Simulation summary

| Crystal | Symmetry | Case | Theory | Remark | A_iso(¹¹⁵In) [MHz] | Axial component of the ¹¹⁵In hyperfine tensor, (A∥ − a_iso)/2 [MHz] |
|---|---|---|---|---|---|---|
| bixbyite In2O3 | Ia-3 | Ru on In's site, charge +1, spin 1, on the In site with 6 O at a mean 2.18 Å, about Ci symmetry, nucleus: In with 6 O at 2.12 to 2.30 Å, 3.34 Å from the atom with the most spin, mean of 2 alike | PBEsol on HSE06 geometries | the isotropic part lacks core polarization | 107 | 3.94 |
| ZB indium monophosphide | - | As atom occupying an In lattice site, charge +1, spin 1/2, about Td symmetry, nucleus: In with 4 P at 2.55 to 2.56 Å, 4.93 Å from the atom with the most spin, mean of 6 alike | DD-PBE0 on HSE06 geometries | the isotropic part lacks core polarization | 4.58 | 0.13 |